formula & symmetry & case & functional & remark & result \\
\hline
HgCd2O3 & R-3m & interstitial Co & DFT (r2SCAN) & - & volume change on inserting one Co atom 16.3 Å3; net spin moment change of the simulation cell after inserting one cobalt atom 2.12 Bohr magnetons \\
CuGa$_5$O$_8$ & F-43m, No. 216 & Co$_{\mathrm{i}}$ center & DFT (r2SCAN) & - & volume change on inserting one Co atom 16.0 Å3; net spin moment change of the simulation cell after inserting one cobalt atom 2.76 Bohr magnetons \\
BeHg$_3$Se$_4$ & I-42m, No. 121 & Co$_{\mathrm{i}}$ center & r²SCAN+rVV10 & with one Hg atom pushed out of its site & volume change on inserting one Co atom 11.7 Å3 \\
Cd$_3$SSe$_2$ & Cc, No. 9 & Co$_{\mathrm{i}}$ center & r²SCAN+rVV10 & - & volume change on inserting one Co atom 16.2 Å3; net spin moment change of the simulation cell after inserting one cobalt atom 2.01 Bohr magnetons \\
orthorhombic Ge$_3$Ru$_2$ & - & Co$_{\mathrm{i}}$ center & DFT (LDA) & - & volume change on inserting one Co atom 10.9 Å3; net spin moment change of the simulation cell after inserting one cobalt atom 0.90 Bohr magnetons \\
Ca$_2$GdO$_3$ & P-3m1, No. 164 & Co$_{\mathrm{i}}$ center & DFT (r2SCAN) & with one O atom pushed out of its site & volume change on inserting one Co atom 31.7 Å3 \\